Simulation summary

[GGA-PBEsol] Sb-doped Ag (dilute limit, −0.5 GPa, 370 °C) (remark: positive pressure is hydrostatic tension): binding energy between a solute atom and a vacancy = 0.225 eV, impurity–vacancy exchange barrier = 0.515 eV, attempt frequency ν_0 = 2.10 THz